Within RPBE on r2SCAN geometries, the γ-line for a rigid shift of 1/2[11$\bar{1}$] on the (112) plane of GaNi (space group No. 221) (remark: not checked against measurements; the energy rises all the way to the end) is found to have a unstable stacking fault energy (relaxed only along the normal) of 567 mJ/m².